{"formula": "Al4As4Ga3P3", "sg": "R3m", "case": "in the In3Al4P3As4 lattice", "xc": "HSE06", "computed VBM–CBM gap [eV]": 1.47}